Simulation summary

We ran PBEsol (partly with r2SCAN force constants) + T-matrix and Boltzmann transport on substitutional bismuth on the silicon site (Bi_{Si}) in 3C-silicon carbide [F4̄3m, No. 216] (charge state +1, free-carrier scattering neglected) (remark: the same calculation in r2SCAN missed its lab check on dopants that give free carriers; the defect's scattering is probably a little low; from a small supercell, whose images affect the defect strongly) and found that its phonon thermal conductivity at room temperature and a defect density of 1 × 10¹⁷ cm⁻³ is 477 W/(m·K), its phonon heat conductivity for 1 × 10¹⁸ defects per cubic centimetre at room temperature is 445 W/(m·K), its κph (T = 300 K, n_def = 1 × 10¹⁹ cm⁻³) is 343 W/(m·K) and its lattice thermal conductivity at room temperature for a defect concentration of 1 × 10²⁰ cm⁻³ is 160 W/(m·K). When substitutional antimony (Sb_{C}) in cubic diamond (carbon) (neutral charge state, 1 unpaired electron, defect concentration 1 × 10²⁰ cm⁻³) is calculated with HSE06 (partly with r2SCAN force constants) + T-matrix and Boltzmann transport (remark: the same calculation in r2SCAN missed its lab check; leaves out scattering by the defect's spin or reorientation; rough, as its electronic state depends on the k-points; the force constants are rough), the lattice thermal conductivity at room temperature with a boundary scattering length of 20 nm is 60.0 W/(m·K), the lattice thermal conductivity at room temperature with a boundary scattering length of 100 nm is 150 W/(m·K) and the lattice thermal conductivity at room temperature with a boundary scattering length of 1000 nm is 255 W/(m·K). We ran PBEsol (partly with r2SCAN force constants) + T-matrix and Boltzmann transport on substitutional zirconium on the indium site (Zr_{In}) in indium gallium zinc oxide (ZnInGaO₄) [R3m, No. 160] (ordered host, defect charge +1, defect density 1E20/cm³, carrier scattering of phonons omitted, direction-averaged) (remark: the same calculation in r2SCAN missed its lab check on dopants that give free carriers; the change in the bonds probably reaches beyond the atoms calculated; the real, disordered material conducts heat much less well) and found that its κL (300 K, defect mass perturbation only) is 23.0 W/(m·K). We ran HSE06 (partly with r2SCAN force constants) + T-matrix and Boltzmann transport on interstitial B in wurtzite AlN [P63mc] (charge +3, no free-carrier scattering, 1e20 defects/cm³, averaged over directions) (remark: the same calculation in r2SCAN missed its lab check on dopants that give free carriers; the defect's scattering is probably a little low; from a small supercell, whose images affect the defect strongly) and found that its phonon thermal conductivity at room temperature including only the defect's force-constant perturbation and not its mass is 135 W/(m·K). We ran PBEsol (partly with r2SCAN force constants) + T-matrix and Boltzmann transport on substitutional tungsten on the gallium site (W_{Ga}) in β-gallium oxide [C2/m, No. 12] (octahedral Ga site, +3 charge state, free-carrier scattering neglected, defect concentration 1×10²⁰ cm⁻³, directionally averaged) (remark: the same calculation in r2SCAN missed its lab check on dopants that give free carriers; the defect's scattering is probably a little low; the change in the bonds probably reaches beyond the atoms calculated) and found that its κ_lat at room temperature with the defect modeled as a pure force-constant perturbation is 10.6 W/(m·K). We ran PBEsol (partly with r2SCAN force constants) + T-matrix and Boltzmann transport on substitutional manganese on the aluminum site (Mn_{Al}) in alpha-alumina (isotropic average, defect density 1e20 cm-3, +1 charge state, 3 unpaired spins, electron-phonon scattering not included) (remark: the same calculation in r2SCAN missed its lab check on dopants that give free carriers; the defect's scattering is probably a little low; leaves out scattering by the defect's spin or reorientation) and found that its lattice thermal conductivity at room temperature with a boundary scattering length of 20 nm is 11.8 W/(m·K), its lattice thermal conductivity at room temperature with a boundary scattering length of 100 nm is 19.4 W/(m·K) and its lattice thermal conductivity at room temperature with a boundary scattering length of 1000 nm is 28.4 W/(m·K).